r2SCAN run on amorphous mixed oxide of indium, gallium and zinc in the atomic proportions 4:1:1, O atom (bonded to 4 In; 2.85 Å from the defect) at an O vacancy holding one H (charge +1; as H on metal; the missing O was bonded to 3 In; nearest metals In at 2.1 Å, In at 2.3 Å, In at 2.5 Å, In at 3.1 Å and In at 3.2 Å) (remark: not checked against measurements; a learned potential made the glass; without the cell's charged background, about 0.2 eV higher per unit of positive charge; with the core hole its sign may differ) finished: initial-state O 1s binding-energy shift (relative to its element's mean in the defect-free film) = 0.27 eV, initial-state O 1s binding-energy shift (relative to the same atom without the defect) = 0.14 eV
r2SCAN run on CdSe in P6_3mc, B4 structure, tensile axis ∥ [0001], uniaxial stress state finished: transverse strain (perpendicular to the load and to [2-1-10], at 1% tensile strain) = -0.3 %, transverse strain (perpendicular to the load and to [2-1-10], at 2.5% tensile strain) = -0.8 %, transverse strain (perpendicular to the load and to [2-1-10], at 5% tensile strain) = -1.5 %, transverse strain (perpendicular to the load and to [2-1-10], at 7.5% tensile strain) = -2.2 %, transverse strain (perpendicular to the load and to [2-1-10], at 10% tensile strain) = -2.7 %, transverse strain (perpendicular to the load and to [2-1-10], at 12.5% tensile strain) = -3.2 %
PBEsol ΔSCF on r²SCAN+rVV10 geometries run on Al2O3 (amorphous, bare surface), surface Al atom (bonded to 5 O; 2.4 Å below the adsorbate-free surface's top heavy atom) beside intact adsorbed ZnEt2, adsorption density 0.90 nm⁻² (remark: its lab check passed, but had no case like this; one small patch, and a learned potential made the glass; at best metastable, as a reacted form is lower; a bond of the surface opens) finished: core-level Al 2p3/2 binding-energy shift (relative to the substrate's own line) = 0.46 eV
r²SCAN with semicore states run on amorphous In2O3 (a-In2O3), O atom (bonded to 4 In at 2.06 to 2.35 Å), no defects, quench #6 (remark: such values missed their lab check; a learned potential made the glass) finished: quadrupole coupling C_Q of ¹⁷O = 2.20 MHz
PBEsol on r²SCAN+rVV10 geometries run on (0001)-oriented wurtzite Al0.67Sc0.33N between shorted (110)-oriented molybdenum electrodes, 8 cation planes thick, ordered alloy with zigzag chains of the rarer cation, bcc Mo strained to fit the film, abrupt single-domain model, with Al in place of the metal of the electrode's first plane at its top interface, polarized away from the top interface (remark: not checked against measurements; an electrode reconstructed) finished: shift of the top interface's electron barrier from the unmodified interface's = -0.31 eV
HSE06 ΔSCF on r²SCAN+rVV10 geometries run on β-Si3N4(0001) surface with 6.0 NH2 and 6.0 NH groups per nm², N atom (in a molecule with no bond to the surface; bonded to 2 C and Zr; accepting an H bond from N; one of 3 alike) of intact adsorbed ZrCp(NMe2)3, adsorption density 0.67 nm⁻² (remark: its lab check passed, but had no case like this) finished: core-level N 1s binding energy (from the vacuum level of the adsorbate-free surface, calibrated to one measured line) = 402.27 eV, core-level N 1s binding-energy shift (relative to the substrate's own line) = 1.83 eV
harmonic transition-state theory on RPBE//rev-vdW-DF2 run on elementary step HCOOH* → CHOH* + O* on F-covered Mo(321) with 10.8 preadsorbed F atoms per nm², slab area 1.11 × 10⁻¹⁴ cm² per cell (remark: any barrier to entering the layer is left out) finished: log10 of the reaction probability per collision from the gas (300 °C, if the layer doesn't block it) = -12.3
rev-vdW-DF2 run on TiCl on Si/Ti-terminated Ti5Si3(0001) finished: shortest bond from adsorbate Ti to surface Ti = 2.54 Å, shortest bond from adsorbate Ti to surface Si = 2.60 Å, shortest bond from adsorbate Cl to surface Ti = 2.51 Å, Ti-Cl bond length within the adsorbate = 2.41 Å
r²SCAN on HSE06 geometries run on Si2N2O in Cmc2_1, Al–Al defect pair (Al(Si)–Al(Si)), charge -1, spin 1/2, about C1 symmetry, nucleus: O with 1 Si at 1.59 Å and 1 Al at 1.70 Å, 2.81 Å from the atom with the most spin (remark: in a test radical the isotropic part was over 25% off the all-electron value) finished: isotropic ¹⁷O hyperfine coupling a = -11.3 MHz, axial ¹⁷O hyperfine coupling b (A∥ = a + 2b) = -3.22 MHz
r2SCAN run on Sn atom dissolved interstitially in amorphous HfO2, charge state +4, averaged over the lowest-energy site in each cell (remark: this method missed its lab check; a learned potential made the glass) finished: distance from Sn to its nearest atom = 1.99 Å
r²SCAN+rVV10 run on (100) surface of Si0.5Ge0.5 in the 2×1 reconstruction with one H at each end of every dimer, etch step (*Ge)(*Si)GeH2 + H(g) → (*Si)GeH3 + *Ge• (H• breaking the Ge-Ge back bond; once the site has reacted with 1 H2), at a site with one Ge that starts bonded to H at 1.53, H at 1.54, Si at 2.39 and Ge at 2.43 Å, whose 2.43 Å bond breaks, 1.22 nm² cell (remark: one random arrangement of the alloy) finished: change in the cell's outward dipole (with the products adsorbed, from the surface before the step) = -0.03 e Å
r2SCAN run on H at an interstitial site of a-InGaSnZnO (In:Ga:Sn:Zn = 2:1:1:2), Fermi energy at EC, chemical potential set by ½H2 (remark: a learned potential made the glass; not checked against measurements) finished: standard deviation over sites of the formation energy (charge +1) = 0.22 eV, standard deviation over sites of the formation energy (charge -1, counting only the hydride at -1) = 0.27 eV